First-principles data

Within HSE06 ΔSCF on r2SCAN geometries, a complex of Be at the Si position and vanadium at the Si position in 4H-silicon carbide [P6_3mc] (4H polytype, charge -1, on the Si site with 4 C at 1.88 to 1.89 Å and the Si site with 4 C at 1.89 to 1.90 Å, atom: V with 4 C at 1.83 to 1.99 Å, part of the defect) (remark: such values missed their lab check, which had only other elements) is found to have a V 2p CLS vs. substitutional vanadium (V) on the Si site in charge state +1 of -1.06 eV.